{"compound": "amorphous InGaZnO4 of low density (5.24 g/cm³)", "system": "O atom (bonded to 2 In and 1 Zn; 3.96 Å from the defect) at an O vacancy (charge 0; the missing O was bonded to 3 In and 1 Zn; nearest metals In at 1.5 Å, In at 2.0 Å, Zn at 2.8 Å, In at 2.8 Å and In at 3.3 Å)", "method": "HSE06 on r²SCAN geometries", "remark": "such values missed their lab check; a learned potential made the glass", "nuclear quadrupole coupling constant C_Q of ¹⁷O [MHz]": -4.31}